r2SCAN with spin–orbit coupling gives C13H13BrN2O3 (space group P-1) a valence-band spin splitting of 0.00 meV, an α (VB spin splitting) of 0.00 eV Å, a conduction-electron spin splitting of 0.00 meV and a conduction-band spin-splitting coefficient α of 0.00 eV Å.
r2SCAN with spin–orbit coupling predicts that K4Na2BiSb (space group P-6m2) has a valence-band spin splitting of 0.00 meV and a conduction-electron spin splitting of 0.00 meV.
r2SCAN with spin–orbit coupling gives WMo2Te2Se4 (space group P3m1) a valence-band spin splitting of 190 meV and a conduction-electron spin splitting of 19 meV.
r2SCAN with spin–orbit coupling gives KCaAsO4·8H2O (space group Amm2) a valence-band spin splitting of 0.00 meV and a conduction-electron spin splitting of 0.00 meV.
r2SCAN with spin–orbit coupling predicts that Zn3I2Cl4 (space group P-4m2) has a valence-band spin splitting of 0.00 meV, an α (VB spin splitting) of 0.12 eV Å and a conduction-electron spin splitting of 0.00 meV.
r2SCAN with spin–orbit coupling predicts that CsLiBaBr4 (space group P21/m) has a valence-band spin splitting of 0.00 meV, an α (VB spin splitting) of 0.00 eV Å, a conduction-electron spin splitting of 0.00 meV and a conduction-band spin-splitting coefficient α of 0.00 eV Å.
r2SCAN with spin–orbit coupling predicts that Sr3WN4 (space group Pmn21) has a valence-band spin splitting of 0.00 meV and a conduction-electron spin splitting of 0.00 meV.
r2SCAN with spin–orbit coupling gives C13H12N4O2S2 (space group P-1) a valence-band spin splitting of 0.00 meV, an α (VB spin splitting) of 0.00 eV Å, a conduction-electron spin splitting of 0.00 meV and a conduction-band spin-splitting coefficient α of 0.00 eV Å.
r2SCAN with spin–orbit coupling gives C14H10FNOS (space group P-1) a valence-band spin splitting of 0.00 meV, an α (VB spin splitting) of 0.00 eV Å, a conduction-electron spin splitting of 0.00 meV and a conduction-band spin-splitting coefficient α of 0.00 eV Å.
r2SCAN with spin–orbit coupling predicts that YTiTaO6 (yttrium titanium tantalate) (space group P-31c) has a valence-band spin splitting of 0.00 meV, an α (VB spin splitting) of 0.00 eV Å, a conduction-electron spin splitting of 0.00 meV and a conduction-band spin-splitting coefficient α of 0.00 eV Å.
r2SCAN with spin–orbit coupling gives LiAgH2F8 (space group P-1) a valence-band spin splitting of 0.00 meV, an α (VB spin splitting) of 0.00 eV Å, a conduction-electron spin splitting of 0.00 meV and a conduction-band spin-splitting coefficient α of 0.00 eV Å.
r2SCAN with spin–orbit coupling predicts that C4H7N5O2 (space group P21/c) has a valence-band spin splitting of 0.00 meV, an α (VB spin splitting) of 0.00 eV Å, a conduction-electron spin splitting of 0.00 meV and a conduction-band spin-splitting coefficient α of 0.00 eV Å.
r2SCAN with spin–orbit coupling gives Li2CaTa2O7 (space group I4/mmm) a valence-band spin splitting of 0.00 meV, an α (VB spin splitting) of 0.00 eV Å, a conduction-electron spin splitting of 0.00 meV and a conduction-band spin-splitting coefficient α of 0.00 eV Å.
r2SCAN with spin–orbit coupling predicts that B2SO6 (space group Ibam) has a valence-band spin splitting of 0.00 meV, an α (VB spin splitting) of 0.00 eV Å, a conduction-electron spin splitting of 0.00 meV and a conduction-band spin-splitting coefficient α of 0.00 eV Å.
r2SCAN with spin–orbit coupling predicts that Ba2InAsSe5 (space group Cmc21) has a valence-band spin splitting of 50 meV, a conduction-electron spin splitting of 7 meV and a conduction-band spin-splitting coefficient α of 0.36 eV Å.
r2SCAN with spin–orbit coupling gives Hf2Ni2AlSb (space group I-42d) a valence-band spin splitting of 0.00 meV, a conduction-electron spin splitting of 0.00 meV and a conduction-band spin-splitting coefficient α of 0.07 eV Å.